sinnerite (Cu6As4S9)
functional: DFT-HSE06
calculated minimum direct energy gap: 1.14 eV
calculated band gap with SOC: 1.09 eV